In5AlN5As (P3m1), Zn substituting for Al, 1 in 4 by MACE-MPA-0 (machine-learned potential) → substitutional energy 2.27 eV
La4GeAs2 (I-42d), Al substituting for As, 1 in 8 by HSE06 → near-Fermi-level density of states (DOS, window half-width ≈ 0.4 eV) 0.680 states/eV per atom
hexagonal Zr6VGa2 (No. 189), (10-10) surface, 19.6 Å thick layer by WC → near-Fermi-level density of states (DOS, window half-width ≈ 0.2 eV) 1.065 states/eV per atom
V8Ir (I4/mmm) by PBEsol (remark: without LO-TO splitting) → top zone-centre optical mode 342 cm^-1
Mg3ZrCu8 (P3m1) by HSE12s → near-Fermi-level density of states (DOS, window half-width ≈ 0.4 eV) 0.362 states/eV per atom
SnSi6C (Cm), (010) surface, 3.6 Å film by r2SCAN → ionisation energy 4.91 eV
tetragonal Co2PdAl3 (No. 123), neutral Co vacancy, 24-atom simulation cell by PBEsol → near-Fermi-level density of states (DOS, window half-width ≈ 0.4 eV) 0.470 states/eV per atom
orthorhombic TaW2B4 (No. 71), (100) surface, 7.7 Å thick layer by PBEsol → γ_surf 3.48 J m⁻²
rhombohedral LuGaB2O6 (No. 148), N substituting for O, with 8.33% nitrogen by r2SCAN → net spin magnetic moment per cell 1 μ_B, highest spin moment of any atom 0.504 μ_B
tetragonal KNaMoO2F4 (No. 129), (100) surface, 12.0 Å thick layer by PET-OMat-S (machine-learned potential) (remark: doubtful: the cells may differ in a second way, such as a distortion that only some of them made, so their differences needn't come from the stated change) → γ_surf 0.19 J m⁻²
β-iron disilicide, Co substituting for Si (site 1 of 2), sublattice concentration 1/16 by r2SCAN → calculated E_gap (HOMO-LUMO) 0.000 eV
tetragonal Mg4ZnSe5 (No. 119) by HSE06 → formation energy -1.30 eV atom⁻¹
tetragonal RhIrAl4 (No. 123) by vdW-DF2 → near-Fermi-level density of states (DOS, window half-width ≈ 0.4 eV) 0.332 states/eV per atom
FeIr5 (Cm) by r2SCAN → a-axis lattice constant 9.877 Å, lattice constant b 2.720 Å, c-axis lattice parameter 6.447 Å, crystal density 20.14 g/cm3, mean nearest-neighbor separation 2.665 Å, lattice angle β of the conventional cell 104.5 degrees
MgZr2Ti (P4/mmm), (110) surface, 6.4 Å film by r2SCAN → near-Fermi-level density of states (DOS, window half-width ≈ 0.2 eV) 1.456 states/eV per atom
rhombohedral Mo3Ir2Cu3 (No. 155), neutral Cu vacancy, 32-atom host supercell, chemical potentials taken from the elemental phases by r2SCAN+SOC (remark: doubtful: it includes the strain energy of another functional's geometry) → defect formation enthalpy ΔHf 0.83 eV